Computed values

RPBE//rev-vdW-DF2 run on H adatom on Ir(111) already carrying 7.8 F atoms/nm², supercell area of 1.03 nm² (remark: the same calculation in rev-vdW-DF2 missed its lab check on clean surfaces) finished: ΔE_form, H2(g) reference = -0.30 eV, E_ads − E_ads(clean surface), positive if weaker = 0.08 eV
ωB97M-V//ωB97X-D3(BJ) run on gas-phase dissociation In(vinyl)3 → In(vinyl)2 + C2H3 (remark: not checked against measurements) finished: 0 K bond dissociation energy = 3.12 eV
PBEsol on r2SCAN+rVV10 geometries run on freestanding HfO2 membrane with (100) faces and 6 cation layers, derived from the polar oIII polymorph (Pca2_1), polar axis c, 1×2 cell, bare, doped with 2 N for O and 1 O vacancy per 51 Å² cell, dopants in the second cation layer (remark: not checked against measurements) finished: nitrogen incorporation energy with uptake of NH3 and release of H2O = 2.784 eV per N, vacuum-level offset of the doped film minus that of the undoped film (dopant-side face relative to the opposite face) = 0.21 eV
binary-encounter-Bethe (BEB) theory on Hartree-Fock orbitals with an ωB97M-V threshold run on gaseous HfI2, name: hafnium diiodide (remark: not checked against measurements; Hartree-Fock's electronic state may differ from DFT's; spin-contaminated) finished: total electron ionization cross section at 8 eV = 0.0358 Å², total electron ionization cross section at 10 eV = 0.607 Å², total electron ionization cross section at 12 eV = 2.31 Å², total electron ionization cross section at 15 eV = 5.63 Å², total electron ionization cross section at 20 eV = 9.66 Å², total electron ionization cross section at 30 eV = 13.7 Å²
r2SCAN+rVV10 on rev-vdW-DF2 geometries run on bare Au(111) substrate, ordered monolayer of the alkyne C10H18 (R-C≡CH → RCC* + ½ H2, R = octyl), Γ = 3.92 molecules nm⁻², 2/cell (remark: this kind of calculation missed its lab check; such changes were mostly too negative; without the herringbone reconstruction) finished: work-function modification Δϕ due to the coating = -1.88 eV
r2SCAN-D4//ωB97X-D3(BJ) run on ion-pair production in the gas phase (e + ReO3(OH) → ReO2(OH)⁺ + O⁻ + e) (remark: not checked against measurements) finished: thermodynamic threshold (T = 0 K) = 14.09 eV
r2SCAN ΔSCF on r2SCAN+rVV10 geometries run on Si(100)-p(2×2) (clean, buckled dimers), Mo atom (bonded to 6 C) of intact adsorbed Mo(CO)6, at a coverage of 0.85/nm² (remark: its lab check passed, but had no case like this; its calibration, in a metal, may not carry over; at best metastable, as a reacted form is lower; less sure for a transition metal in a compound) finished: E_B(Mo 3d5/2) (adsorbate-free surface E_vac = 0, calibrated to one experimental line) = 233.50 eV
r2SCAN+rVV10 run on ZnMe2 adsorbed on hydroxylated anatase TiO2(001), with 4.7 terminal OH per nm², non-dissociative adsorption, θ = 0.78 nm⁻² (remark: not checked against measurements; the real surface's reconstruction is left out) finished: energy of adsorption, negative when adsorption is favorable = -0.61 eV
HSE06 on r2SCAN geometries run on amorphous phase of In-Ga-Zn-O with 1:3:2 cation stoichiometry, O atom (neighbours Ga at 1.82 Å (which has 4 O), Ga at 1.83 Å (4 O), Zn at 2.06 Å (4 O); 3.9 Å from the defect) at an O vacancy (charge 0; the missing O was bonded to 1 In, 1 Ga and 1 Zn; nearest metals Zn at 1.7 Å, In at 2.0 Å, Ga at 2.6 Å, Zn at 3.2 Å and Ga at 3.6 Å) (remark: such values missed their lab check; a learned potential made the glass) finished: oxygen-17 quadrupolar coupling C_Q = 4.61 MHz, quadrupolar asymmetry parameter η_Q = 0.73
unimolecular rate theory on CCSD(T)//PBE0-D3(BJ) run on gaseous BHF2, 10 Pa in a N2 background of 100 Pa (remark: the same calculation in ωB97M-V missed its lab check on main-group rates) finished: log10(total rate constant/s⁻¹) for single-step unimolecular thermal decomposition at 100 °C = -47.7, log10(total rate constant/s⁻¹) for single-step unimolecular thermal decomposition at 200 °C = -35.1, log10(total rate constant/s⁻¹) for single-step unimolecular thermal decomposition at 300 °C = -27.0, log10(total rate constant/s⁻¹) for single-step unimolecular thermal decomposition at 400 °C = -21.2
optB88-vdW//rev-vdW-DF2 run on decomposition of surface-bound SiH3OC(CH3)(CHC(CH3)(O)) to adsorbed acetylacetonate and adsorbed SiH3 on molybdenum (111), acac: acetylacetonate (remark: not checked against measurements; a lower, chelated state may have been missed) finished: energy of reaction with all species adsorbed separately = -1.58 eV
r2SCAN run on amorphous In-Zn oxide (In:Zn = 1:1), O atom (bonded to 1 In and 3 Zn; 3.23 Å from the defect) at an O vacancy (charge +2; the missing O was bonded to 1 In and 3 Zn; nearest metals Zn at 2.3 Å, Zn at 2.3 Å, Zn at 2.5 Å, In at 2.5 Å and Zn at 3.0 Å) (remark: such values missed their lab check; a learned potential made the glass) finished: oxygen-17 quadrupolar coupling C_Q = -2.69 MHz, quadrupolar asymmetry parameter η_Q = 0.28